With r2SCAN, we obtain for SnMoZr (I4/mmm, No. 139) a magnetic moment of 0.00 μB per atom.
Calculations on Lu3SbTe2 (P-3m1, No. 164) with vdW-DF-cx yield a magnetic moment of 0.00 μB per atom.
With r2SCAN, we obtain for Zn3Ag6Cu2Si2 (I4/mmm, No. 139) a magnetic moment of 0.00 μB per atom.
Calculations on ScY2S3 (P6_3/mmc, No. 194) with r2SCAN yield a magnetic moment of 0.00 μB per atom.
Calculations on AgPdMgNaSb2 (Pmm2, No. 25) with r2SCAN+rVV10 yield a magnetic moment of 0.00 μB per atom.
With r2SCAN+U, we obtain for Ga2MnCo2O8 (C2/m, No. 12) a magnetic moment of 0.00 μB per atom.
With r2SCAN, we obtain for tetragonal copper(I) sulfide a magnetic moment of 0.00 μB per atom.
With r2SCAN+rVV10, we obtain for Ba4Bi2Cd2O10(O2) (P1) a magnetic moment of 0.00 μB per atom.